{"compound": "the gas-phase protolysis CoCp2 + CH3OH → Co(CH3O)Cp + CpH", "method": "PBE0-D3(BJ)//ωB97X-D3(BJ)", "remark": "the same calculation in ωB97M-V missed its lab check on activation energies; the saddle lies below the separated products", "enthalpy of activation at 298 K relative to the separated reactants on the quartet path [kJ mol⁻¹]": 58.8}
{"compound": "the gas-phase oxygen transfer MoCp2 + N2O → MoOCp2 + N2", "method": "PBE0-D3(BJ)//ωB97X-D3(BJ)", "remark": "the same calculation in ωB97M-V missed its lab check on activation energies", "enthalpy of activation at 298 K (triplet pathway, from separated reactants) [kJ mol⁻¹]": 17.2}
{"compound": "gas-phase reaction Si(iBu)F3 → SiHF3 + Me2C=CH2", "method": "r²SCAN-D4//PBE0-D3(BJ)", "remark": "not checked against measurements", "HTS − H_reactants at 298 K, single step [kJ mol⁻¹]": 281.0}
{"compound": "the gas-phase reaction Al(iPr-amd)Cl2 → Al(CH3)Cl2 + CH3CH(CH3)NC(CH3)NCHCH3", "system": "iPr-amd: N,N'-diisopropylacetamidinate", "method": "r²SCAN-D4//PBE0-D3(BJ)", "remark": "the same calculation in ωB97M-V missed its lab check on main-group barriers; the saddle lies below the separated products; a bond opens before this saddle, over an unknown barrier", "transition-state enthalpy relative to reactants at 298 K, one step [kJ mol⁻¹]": 235.4}
{"compound": "SiH₂N(CH₃)₂ + CH₄ abstraction channel of the gas-phase SiH₃N(CH₃)₂ + CH₃ reaction", "method": "ωB97M-V//ωB97X-D3(BJ)", "remark": "this method missed its lab check on activation energies", "enthalpy barrier at 298 K with respect to the free reactants on the doublet potential energy surface [kJ mol⁻¹]": 31.5}
{"compound": "gas-phase reaction Sb(NMe2)3 + NH3 → Sb(NH2)(NMe2)2 + HNMe2", "method": "ωB97M-V//PBE0-D3(BJ)", "remark": "not checked against measurements; the barrier from the reactants' complex may be much higher", "enthalpy of activation at 298 K (one step, relative to separated reactants) [kJ mol⁻¹]": 75.9, "ΔG^‡ at 298 K, 1 bar for one step, referenced to isolated reactants [kJ mol⁻¹]": 123, "ΔG^‡ at 500 K, 1 bar for one step, referenced to isolated reactants [kJ mol⁻¹]": 155, "ΔG^‡ at 700 K, 1 bar for one step, referenced to isolated reactants [kJ mol⁻¹]": 185}
{"compound": "gas-phase reaction Hf(MeCp)2(CH3)2 + B(OH)(OSiH3)2 → Hf(OB(OSiH3)2)(MeCp)2(CH3) + CH4", "system": "second reactant: a molecular model of boron's hydroxyl; surface modeled: silica", "method": "ωB97M-V//ωB97X-D3(BJ)", "remark": "not checked against measurements", "ΔH‡(298 K) relative to separated reactants on the singlet surface [kJ mol⁻¹]": 20.7}
{"compound": "the gas-phase reaction Hf(NMe2)3(O2CH) → HfH(NMe2)3 + CO2", "method": "CCSD(T)//PBE0-D3(BJ)", "remark": "not checked against measurements", "HTS − H_reactants at 298 K, single step [kJ mol⁻¹]": 189.3}
{"compound": "gas-phase reaction AlH3(NEtMe2) + H2O → AlH2(OH)(NEtMe2) + H2", "method": "ωB97M(2)//PBE0-D3(BJ)", "remark": "not checked against measurements; the barrier from the reactants' complex may be much higher", "enthalpy of activation at 298 K (one step, relative to separated reactants) [kJ mol⁻¹]": 36.8}
{"compound": "gas-phase reaction Sb(NEtMe)3 + NH3 → Sb(NH2)(NEtMe)2 + HNEtMe", "method": "CCSD(T)//PBE0-D3(BJ)", "remark": "not checked against measurements; the barrier from the reactants' complex may be much higher", "enthalpy of activation at 298 K (one step, relative to separated reactants) [kJ mol⁻¹]": 76.9}
{"compound": "gas-phase silyl group transfer between HfCl₄ and SiHCl₃ producing Hf(SiCl₃)Cl₃ and HCl", "method": "ωB97M-V//ωB97X-D3(BJ)", "remark": "not checked against measurements", "ΔH‡(298 K) relative to separated reactants on the singlet surface [kJ mol⁻¹]": 198.5}
{"compound": "gas-phase reaction SnH3(OiPr) → SnH2 + iPrOH", "method": "PBE0-D3(BJ)", "remark": "not checked against measurements", "HTS − H_reactants at 298 K, single step [kJ mol⁻¹]": 183.3, "entropy of activation at 298 K and 1 bar (one step) [J/(mol K)]": -2}
{"compound": "the gas-phase reaction SiCl3OH → SiCl2O + HCl", "method": "RPBE//ωB97M-V", "remark": "the same calculation in ωB97M-V missed its lab check on main-group barriers; the saddle lies below the separated products", "transition-state enthalpy relative to reactants at 298 K, one step [kJ mol⁻¹]": 217.9}
{"compound": "the gas-phase reaction GaMe2Cl + HF → GaMe2F + HCl", "method": "ωB97M-V//PBE0-D3(BJ)", "remark": "not checked against measurements; the saddle lies below the separated products; the reactants first form a complex; the barrier from the reactants' complex may be much higher", "enthalpy of activation at 298 K (one step, relative to separated reactants) [kJ mol⁻¹]": -5.4, "ΔG^‡ at 298 K, 1 bar for one step, referenced to isolated reactants [kJ mol⁻¹]": 36, "ΔG^‡ at 500 K, 1 bar for one step, referenced to isolated reactants [kJ mol⁻¹]": 66, "ΔG^‡ at 700 K, 1 bar for one step, referenced to isolated reactants [kJ mol⁻¹]": 95}
{"compound": "gas-phase reaction Si(vinyl)(OMe)3 → SiH(OMe)3 + C2H2", "method": "CCSD(T)//PBE0-D3(BJ)", "remark": "not checked against measurements", "HTS − H_reactants at 298 K, single step [kJ mol⁻¹]": 381.8}
{"compound": "gas-phase silyl group transfer between TaCl₅ and SiH₄ producing Ta(SiH₃)Cl₄ and HCl", "method": "CCSD(T)//ωB97X-D3(BJ)", "remark": "not checked against measurements; its basis overbinds saddles with such heavy atoms, so the barrier is probably too low", "ΔH‡(298 K) relative to separated reactants on the singlet surface [kJ mol⁻¹]": 145.5}